Simulation summary

r²SCAN run on antifluorite beryllium carbide, -2.25% [111] uniaxial strain, lateral dimensions fixed finished: hole conductivity effective mass (directional harmonic mean) = 0.296 m_0, elastic strain energy = 5.550 meV atom⁻¹, longitudinal stress in uniaxial tension (+) or compression (−) = -12.15 GPa
PBEsol+D3 run on rhombohedral KO3Br (space group No. 160), ε_biax = -3% in the (0001) plane, all other strains zero (remark: doubtful: it relaxed to a cell whose proportions differ from the given one's by over 8%) finished: hole conductivity effective mass (directional harmonic mean) = 0.717 m_0, elastic strain energy = 7.770 meV atom⁻¹, mean in-plane stress σ∥ (positive = tensile) = -2.919 GPa
PBE+D3(BJ) run on gray selenium (Se) finished: hole conductivity effective mass (directional harmonic mean) = 0.234 m_0; vs experiment: hole mass 1.4 m_e (trigonal, density-of-states)
WC run on monoclinic cadmium metaphosphate (space group No. 12) (remark: doubtful) finished: hole conductivity effective mass (directional harmonic mean) = 1.794 m_0
PBE run on rhombohedral La2PbHfO6 (space group No. 148), external pressure of 2 GPa finished: hole conductivity effective mass (directional harmonic mean) = 0.930 m_0
PBE run on α-quartz silica (space group No. 152), (0001) plane strained biaxially by -1% (remark: doubtful) finished: hole conductivity effective mass (directional harmonic mean) = 3.427 m_0
r²SCAN run on monoclinic Ga3AlPAs3 (space group No. 8), (010) plane strained biaxially by +1.6% finished: hole conductivity effective mass (directional harmonic mean) = 0.177 m_0, elastic strain energy = 5.703 meV atom⁻¹, mean in-plane stress σ∥ (positive = tensile) = 2.603 GPa
PBE run on monoclinic YScGa2N4 (space group No. 8) (remark: doubtful) finished: hole conductivity effective mass (directional harmonic mean) = 0.580 m_0
PBEsol run on orthorhombic SnPbO3 (space group No. 38), (001) plane strained biaxially by -1.2% finished: hole conductivity effective mass (directional harmonic mean) = 0.869 m_0, elastic strain energy = 3.767 meV atom⁻¹, mean in-plane stress σ∥ (positive = tensile) = -3.445 GPa
LDA run on TiSi2O6 (space group C222) finished: hole conductivity effective mass (directional harmonic mean) = 2.056 m_0
PBEsol run on 3C-silicon carbide (space group No. 216), under uniaxial strain of -0.75% in the [110] direction finished: hole conductivity effective mass (directional harmonic mean) = 0.494 m_0, elastic strain energy = 0.894 meV atom⁻¹, longitudinal stress in uniaxial tension (+) or compression (−) = -3.499 GPa; vs experiment: unstrained SiC (3C, F-43m): hole mass 0.45 m_e
SCAN run on trigonal GaY2BN4 (space group No. 156) finished: hole conductivity effective mass (directional harmonic mean) = 1.830 m_0